Calculated properties

Crystal & System & Theory & Remark & Result \\
\hline
SiH(GeH3)2-OH + OH⁻ Si-O bond-cleavage step in water, on a cluster model of SiGe & associative pathway, 3 additional explicit waters, etchant concentration 1 mol/L & LC-ωPBE-D3(BJ)/SMD//B3LYP-D4 & this method missed its lab check; the change with temperature is unreliable & log10 k (Eyring, per bond, k in s⁻¹, 80 °C, 1 M etchant) 3.9 \\
the aqueous cleavage of the Ga-O bond of Ga(OH)2(H2O)-OZn(OH)(H2O)2 (a cluster model of an oxide of In, Ga, Zn or Sn, such as IGZO or ITO) by HF with H3O⁺ & 3 further explicit waters, etchant at 1 mol/L, its parts already together, a path on which the metal first binds the new group & ωB97M-V/C-PCM//B3LYP-D4 & this method missed its lab check; the change with temperature is unreliable; the metal has fewer neighbors than in many solids, so may react far more easily than its film; the metal may hold too few waters; ωB97M-V's barriers on metals are below measured ones; forms with a further bridge, which can be much lower, were left out & base-10 logarithm of the per-bond Eyring rate in s⁻¹ at 80 °C and a pre-associated etchant concentration of 1 mol L⁻¹ 4.2 \\
the aqueous cleavage of the Ge-O bond of Ge(OH)3-OSiH3 (a cluster model of SiGe's oxide) by acid hydrolysis with H3O⁺ & 4 further explicit waters, etchant at 1 mol/L, associative path & r2SCAN-D4/SMD//B3LYP-D4 & this method missed its lab check; the change with temperature is unreliable; probably too high, as the hydronium must stay beside the bond & log10 k (Eyring, per bond, k in s⁻¹, 80 °C, 1 M etchant) 4.3; log10 k (Eyring, per bond, k in s⁻¹, 160 °C, 1 M etchant) 3.8 \\
wet-etch reaction in which aqueous F⁻ breaks the Ge-H bond of a GeH2(SiH3)-H cluster modeling SiGe & 3 additional explicit water molecules, 1 M etchant, direct pathway without adduct formation & DLPNO-CCSD(T)/CBS//B3LYP-D4 plus ωB97M-V/SMD solvation & this method missed its lab check; the change with temperature is unreliable; ωB97M-V's barriers for Ge and SiGe are far above those from measured etch rates & log10 k (Eyring, per bond, k in s⁻¹, 80 °C, 1 M etchant) -16.0 \\
aqueous-phase Si–O bond scission by HF + H3O⁺ in the SiO2 model cluster Si(OH)3-OSi(OSiH3)3 & 3 extra explicit H2O, [preassociated etchant] = 1 M, associative mechanism & LC-ωPBE-D3(BJ)/SMD//B3LYP-D4 & this method missed its lab check; the change with temperature is unreliable & base-10 logarithm of the per-bond Eyring rate in s⁻¹ at 80 °C and a pre-associated etchant concentration of 1 mol L⁻¹ 1.3 \\
aqueous Si–Si hydrolysis of the silicon model cluster SiF3–Si(OH)3 & associative reaction in pure water with 3 more waters included explicitly & LC-ωPBE-D3(BJ)/SMD//B3LYP-D4 & this method missed its lab check; the change with temperature is unreliable & common logarithm of the transition-state theory (TST) rate per bond per second in pure water at 80 °C -4.7; common logarithm of the transition-state theory (TST) rate per bond per second in pure water at 160 °C -3.1 \\
the aqueous oxidation of the Si-Si bond of SiH2(SiH3)-SiH3 (a cluster model of silicon) by H2O2 with H3O⁺ & 3 further explicit waters, etchant at 1 mol/L, its parts already together, one-step oxidation & DLPNO-CCSD(T)/CBS//B3LYP-D4 plus ωB97M-V/SMD solvation & this method missed its lab check; another saddle is lower in this method & base-10 logarithm of the per-bond Eyring rate in s⁻¹ at 25 °C and a pre-associated etchant concentration of 1 mol L⁻¹ -10.3 \\
cleavage of the Si–N bond in the silicon nitride model cluster Si(NH2)(OH)2-NHSiH3 by aqueous OH⁻ in the presence of N(CH3)4⁺ & 3 extra explicit H2O, [preassociated etchant] = 1 M, associative mechanism & r2SCAN-D4/SMD//B3LYP-D4 & this method missed its lab check; the change with temperature is unreliable; probably overstates the barrier, as another protonated group would leave first; ωB97M-V's Si-N barriers are far below those from measured etch rates & base-10 logarithm of the per-bond Eyring rate in s⁻¹ at 80 °C and a pre-associated etchant concentration of 1 mol L⁻¹ 4.8 \\